A Ga atom (bonded to 5 O at 1.89 to 2.02 Å) in amorphous In-Ga oxide (In:Ga = 1:2) (defect-free, quenched sample 1) was studied in r2SCAN with semicore states (remark: such values missed their lab check; a learned potential made the glass), where its gallium-71 quadrupolar coupling C_Q equals 18.5 MHz. Within LAK on r2SCAN geometries, an H atom (neighbours Ga at 1.58 Å (which has 3 O), Zn at 2.02 Å (3 O), Zn at 2.12 Å (4 O); nearest O at 2.38 and 2.72 Å) at an O vacancy holding one H (charge 0; as H on metal; the missing O was bonded to 1 Ga and 3 Zn; nearest metals Ga at 1.8 Å, Zn at 2.0 Å, Zn at 2.0 Å, Zn at 2.6 Å and In at 3.3 Å) in amorphous 1:3:6 indium-gallium-zinc oxide (remark: a learned potential made the glass; this form is never the stable one in HSE06) is found to have a spin-up minus spin-down s-electron count in the atomic PAW sphere of 0.001 electrons. the gas-phase ion-pair formation e⁻ + SO2Br → SO2⁺ + Br⁻ + e⁻ was studied in ωB97M-V//ωB97X-D3(BJ) (remark: not checked against measurements), where its 0 K thermochemical limit for the reaction equals 9.04 eV. Within LDA, antipolar orthorhombic (Pbca) ZrO2 with Mg on 3.12% of the cation sites and compensating vacancies on 1.56% of the O sites (clamped to the polar phase's (001) plane at +1% biaxial strain, in its own lowest orientation, one quasi-random Zr31MgO63 cell) (remark: not checked against measurements) is found to have a pseudocubic short-axis length of 4.951 Å, a pseudocubic lattice parameter b_pc, with a_pc ≤ b_pc ≤ c_pc of 5.064 Å and a pseudocubic long-axis length of 5.255 Å. the Σ59 (553)[1-10] symmetric tilt grain boundary in diamond-cubic C was studied in PBEsol (remark: not checked against measurements; the work of separation may be too high; may not be converged; the cut leaves faces that lie above the crystal's plain ones), where its separation energy equals 7.64 J/m2. An O atom (bonded to 2 In, 1 Ga and 1 Zn at 1.86 to 2.45 Å) in amorphous 2:1:1 indium-gallium-zinc oxide (pristine structure from quench run 6) was studied in HSE06 on r2SCAN geometries (remark: such values missed their lab check; a learned potential made the glass; the sign means little, as η is near 1), where its ¹⁷O quadrupole coupling constant (C_Q) equals -3.26 MHz. A surface Mo atom (bonded to O and 10 Mo, and to C of the adsorbate; 1.1 Å below the adsorbate-free surface's top heavy atom; one of 2 alike) beside reacted HfCp2Me2 (split into C11H13Hf (on O) and CH3 (on Mo)) on (110) surface of molybdenum with a 2×1 superstructure of oxygen in threefold hollows at half-monolayer coverage (surface coverage 0.89 nm⁻²) was studied in r2SCAN on r2SCAN+rVV10 geometries (remark: other products may be lower), where its Mo Bader charge (ground state) equals 0.56 e and its QTAIM charge of Mo in the presence of the core hole, including the hole's charge equals 0.10 e. H_i in low-density a-InGaZnO4 (ρ = 4.75 g/cm³) was studied in HSE06 (remark: a learned potential made the glass; not checked against measurements; the RPA puts such levels lower in energy), where its sample-to-sample standard deviation of the transition level ε(+1/-1) between the lowest-energy sites of the respective charge states, with only the hydride counted at q = -1 equals 0.13 eV and its sample-to-sample standard deviation of the ε(+1/-1) charge transition level, each charge state at its most stable site equals 0.13 eV. Within r2SCAN+rVV10, a free-standing (110) film of 10 cation layers cut from polar orthorhombic (Pca21) HfO2 (polar axis c, bare) (remark: not checked against measurements) is found to have a surface stress component parallel to the 5.04 Å lattice vector (positive = tensile) of -2.71 N/m, a surface stress perpendicular to the 5.04 Å cell edge (tensile positive) of 0.77 N/m and an absolute shear surface stress along the 5.04 Å lattice vector of 0.01 N/m. the aqueous equilibrium [Cu(H2O)6]²⁺ + NO2⁻ ⇌ [Cu(NO2)(H2O)5]⁺ + H2O (ligand, in any protonation state: nitrite) was studied in r2SCAN-D4/SMD//B3LYP-D4 with no outer waters (remark: the same calculation in ωB97M-V/SMD missed its lab check; the method's mean absolute error on like measurements is 8.8 log units), where its decadic logarithm of the complexation constant at 25 °C equals 11.1. Within r2SCAN, the complex formed by a substitutional Al impurity at the Ga site and the H interstitial in beta-Ga2O3 [No. 12] (charge +1, at a 6-fold site of Ga, Cs symmetry, atom: the defect's H, with 1 O as neighbours) is found to have an Einstein frequency along the stiffest axis (all other atoms fixed) of 3507 1/cm, a second-highest vibrational wavenumber from the single-atom partial Hessian (all other atoms frozen) of 997 1/cm and a single-atom vibrational frequency in the softest direction with all other atoms frozen of 572 1/cm. A substitutional As impurity at the O site in α-Al2O3 [No. 167] (defect charge +5, off-center As resembling an interstitial next to a vacancy, scattering by free carriers excluded, 1e20 defects per cm³, mean over crystal directions) was studied in r2SCAN + T-matrix and Boltzmann transport (remark: this method missed its lab check on dopants that give free carriers; the defect's scattering is probably a little low), where its lattice thermal conductivity at 300 K with a boundary scattering length of 20 nm equals 8.93 W/m·K, its lattice thermal conductivity at 300 K with a boundary scattering length of 100 nm equals 12.8 W/m·K and its lattice thermal conductivity at 300 K with a boundary scattering length of 1000 nm equals 17.7 W/m·K. Within LAK, interstitial O in a stack of monoclinic HfO2(001) between TaN(001) electrodes (3.4 Å inside the electrode from interface 1, 7.5×10¹³ per cm²) (remark: one site in one model; includes a wider rearrangement of the stack; only its sign was checked against measurements) is found to have a change in electron barrier height, ΔΦ_B,n (positive = higher EWF) of -0.01 eV. Within r2SCAN+rVV10, the ligand transfer O* + NbCl5 → O-NbCl4* + Cl*, which hands Cl to a top In atom (originally bonded to 5 O) on pristine bixbyite In2O3(111) surface (surface area of 1.78 nm² per cell) is found to have a Bader charge of the reacting In atom in the activated complex of 1.92 e, a Bader charge of the reacting O atom in the activated complex of -1.25 e, a Bader charge of the reacting Nb atom in the activated complex of 2.52 e and a Bader charge of the reacting Cl atom in the activated complex of -0.60 e. Within scalar-relativistic ωB97M-V, a pair of neutral Ti and Br atoms in vacuum (lowest-energy state found, classical scattering from the repulsive branch, as a function of c.m. collision energy) (remark: not checked against measurements) is found to have a diffusion cross-section Q⁽¹⁾ at E = 100 eV of 4.06 Å², a diffusion cross-section Q⁽¹⁾ at E = 300 eV of 2.44 Å², a diffusion cross-section Q⁽¹⁾ at E = 1000 eV of 1.21 Å² and a diffusion cross-section Q⁽¹⁾ at E = 3000 eV of 0.595 Å². Within transition-state theory on RPBE//r2SCAN+rVV10, the reaction O-Hf(NMe2)3* + H2O → O-Hf(NMe2)2(OH)* + HNMe2 (co-reactant's ligand exchange; following O-H* + Hf(NMe2)4 → O-Hf(NMe2)3* + HNMe2; the grafted Hf is bonded to two O of the surface) on hydroxylated ZrO2 (monoclinic) (-111), 4.5 bridging OH/nm^2 (A = 1.33 nm² per surface cell) (remark: r2SCAN+rVV10 missed its lab check on barriers; the barrier may be largely the molecule's release from another site) is found to have a log10 of the rate in s⁻¹ per unoccupied site for gas-phase reactant at 1 Torr crossing the barrier at 200 °C of -4.4, a log10 of the rate in s⁻¹ per unoccupied site for gas-phase reactant at 1 Torr crossing the barrier at 300 °C of -3.3, a log10 of the rate in s⁻¹ per unoccupied site for gas-phase reactant at 1 Torr crossing the barrier at 400 °C of -2.5, a common logarithm of the rate constant in s⁻¹ for the adsorbed reactant to cross the barrier at 100 °C of -1.4, a common logarithm of the rate constant in s⁻¹ for the adsorbed reactant to cross the barrier at 200 °C of 1.6 and a common logarithm of the rate constant in s⁻¹ for the adsorbed reactant to cross the barrier at 300 °C of 3.6. Within PBEsol, a substitutional Co impurity at the Al site in cubic RuAl [No. 221] (remark: not checked against measurements; it's magnetic in only some functionals) is found to have an E_f − E_f,min for Co sites, Ru-rich limit bounded by zero native defect formation energy of 0.00 eV, an E_f − E_f,min for Co sites, Al-rich limit bounded by zero native defect formation energy of 2.01 eV and a formation energy above that of the most favorable Co site, for chemical potentials at the middle of their allowed range of 0.87 eV. Within harmonic transition-state theory on RPBE//rev-vdW-DF2, the decomposition of *CH2C(C)CHCHC to *CHCHC and *CH2CC over ScSi(010) terminated by both Sc and Si (lattice constants c < a < b) is found to have a 200 °C forward rate constant, log10(k/s⁻¹) of -0.7, a 300 °C forward rate constant, log10(k/s⁻¹) of 1.7, a 400 °C forward rate constant, log10(k/s⁻¹) of 3.5 and a log10 of the site-normalized backward rate constant in s⁻¹ at unit coverages, 300 °C of 1.4. Si in place of one Mo atom 3.1 Å below the Si-terminated tetragonal MoSi2(112) surface was studied in RPBE on rescaled rev-vdW-DF2 geometries (remark: the same calculation in rev-vdW-DF2 missed its lab check on pure metals), where its E_f(Si_Mo) with respect to solid Si and Mo equals 3.32 eV and its E_seg (vs. equivalent site 5.0 Å deep, negative when this site is preferred) equals -0.70 eV. N interstitial inside the layer of free-standing monolayer 1T-SnSe2 was studied in HSE06 (remark: the same atoms are lower as another defect; such sites, shapes and spins missed their lab check), where its N_↑ − N_↓ (q = +2) equals 1 μ_B, its N–Se bond length to the nearest neighbor (q = +2) equals 1.81 Å, its Bader charge of the N atom in charge state +2 equals -1.18 e, its N_↑ − N_↓ (q = +1) equals 0.0 μ_B, its N–Se bond length to the nearest neighbor (q = +1) equals 1.86 Å and its Bader charge of the N atom in charge state +1 equals -1.22 e. Within PBEsol, Ca-doped m-ZrO2 (P21/c), 3.12 cat% Ca, with 1.56% compensating O vacancies (epitaxial constraint: polar phase (111), biaxial strain +1%, orientation of lowest energy for this phase, 1 SQS, Zr31CaO63) (remark: not checked against measurements) is found to have a pseudocubic short-axis length of 4.948 Å, a pseudocubic lattice parameter b_pc, with a_pc ≤ b_pc ≤ c_pc of 5.102 Å and a pseudocubic long-axis length of 5.316 Å. Within B3LYP-D4/C-PCM, the second intermediate in the cleavage of the Hf–O bond of the HfO2 cluster model Hf(OH)3-OHf(OH)3 by HF2⁻ in aqueous solution (1 further explicit water, etchant at 1 mol/L, a path on which the metal first binds the new group; at this point: with the bond whole and a new group other than water on the metal) is found to have a length of the Hf–O bond to the leaving group of 2.041 Å. Within LAK on r2SCAN geometries, a Ga atom (bonded to 4 O at 1.84 to 1.87 Å) in amorphous 1:4:1 indium-gallium-zinc oxide (pristine structure from quench run 1) (remark: such values missed their lab check; a learned potential made the glass) is found to have a gallium-71 quadrupolar coupling C_Q of 24.3 MHz. Within r2SCAN ΔSCF, the Ru interstitial in 4H-SiC (4H polytype, charge -2, atom: Ru with 4 C at 2.09 to 2.11 Å and 6 Si at 2.26 to 2.28 Å, part of the defect) (remark: such values missed their lab check, which had only other elements) is found to have a Ru 3d core-level shift with respect to Ru_Si in the 0 charge state of -2.73 eV, an initial-state Ru 3d binding-energy shift with respect to the Ru_Si defect with charge 0 of -2.47 eV and a final-state contribution to the Ru 3d core-level shift relative to Ru on the Si site in charge state 0 of -0.26 eV. Within HSE06, S-site Sn in free-standing 1T-HfS2 single layer (remark: depends on the cell's size; such values missed their lab check) is found to have an E(1+/0) - E_VBM of 1.84 eV, an E_CBM - E(1+/0) of 0.34 eV, a (+1/0) transition level referenced to vacuum of -5.22 eV, an E(0/1-) - E_VBM of 2.27 eV, an E_CBM - E(0/1-) of -0.09 eV and a (0/-1) transition level referenced to vacuum of -4.79 eV. orthorhombic LaPd [No. 63] was studied in r2SCAN + spin-orbit coupling (remark: not checked against measurements), where its areal ballistic conductance for transport normal to the (001) plane equals 0.716 ×10¹⁵ S/m², its areal ballistic conductance for transport normal to the (100) plane equals 0.547 ×10¹⁵ S/m², its areal ballistic conductance for transport normal to the (010) plane equals 0.497 ×10¹⁵ S/m², its areal ballistic conductance for transport normal to the (110) plane equals 0.559 ×10¹⁵ S/m², its areal ballistic conductance for transport normal to the (101) plane equals 0.669 ×10¹⁵ S/m² and its areal ballistic conductance for transport normal to the (011) plane equals 0.682 ×10¹⁵ S/m². Within HSE06, the complex formed by the C interstitial and the N interstitial in c-Si (charge 0, spin 1/2, about Cs symmetry, nucleus: Si with 1 C at 1.79 Å and 3 Si at 2.33 to 2.39 Å, 1.79 Å from the atom with the most spin) (remark: the isotropic part lacks core polarization) is found to have a ²⁹Si a_iso of 31.2 MHz and an anisotropic ²⁹Si hyperfine constant b (A∥ = a + 2b) of 0.95 MHz. interstitial O in amorphous In-Ga oxide (In:Ga = 1:1) (at a site where it rests at charge 0 as a peroxide ion, with O bonded to Ga at 1.93 Å, Ga at 1.94 Å, and O bonded to Ga at 1.98 Å, In at 2.15 Å, Fermi level at the conduction band minimum, against ½O2) was studied in r2SCAN (remark: a learned potential made the glass; not checked against measurements, and a related check on crystals missed; one site in one model; includes a lasting rearrangement of the glass), where its energy required to form the defect in charge state -2 equals -1.36 eV. One CH4 molecule in densified glassy SiO2 (min.-energy site, 1 cell, d(center–nearest atom) = 2.45 Å in pristine glass, min. contact d(H···O) = 2.18 Å) was studied in PBE0-D3(BJ) on r2SCAN+rVV10 geometries (remark: not checked against measurements; the glass is a bond-switching model), where its dissolution energy (referenced to the free gas, negative if favorable) equals 0.42 eV. Within PBEsol ΔSCF on HSE06 geometries, an O atom (bonded to 1 Ga at 1.86 Å, 2 Zn at 1.95 to 2.30 Å and 1 In at 2.22 Å; 6.7 Å into the amorphous InGaZnO4 from the interface) in a stack of all-amorphous Al2O3-on-InGaZnO4 stack (remark: atoms' shifts narrowly missed their lab check; one small model of the interface) is found to have a ΔBE(O 1s) vs. the amorphous InGaZnO4 interior mean of 0.93 eV, a ΔE_B(O 1s, initial state) relative to the amorphous InGaZnO4 interior mean of 0.92 eV and a final-state part of the O 1s CLS (vs. a-InGaZnO4 interior mean) of 0.01 eV. Within HSE06, Fe on Mo's site in free-standing monolayer 2H-MoSe2 (remark: the spin is unsure; such sites, shapes and spins missed their lab check) is found to have a N_↑ − N_↓ (q = -2) of 4 μ_B. SiCl3I(ads) → SiCl2I(ads) + Cl(ads) on Si-terminated NbSi2(10-12) was studied in RPBE//rev-vdW-DF2 (remark: further bonds break past the saddle), where its transition-state energy referenced to the vapor-phase reactant equals 0.94 eV.